## SeTeY₂ in P6₃/mmc
r²SCAN+rVV10 results
calculated E_g (with SOC): 0.00 eV

## Np2BrF6 in C2/m
r²SCAN+U results
main component V_zz of the EFG tensor at Br: 24.5 ×10²¹ V/m²
asymmetry parameter of the electric field gradient at Br: 0.25
magnitude of e²qQ/h at the Br site: 183 MHz
frequency of the uppermost Br NQR line: 92.4 MHz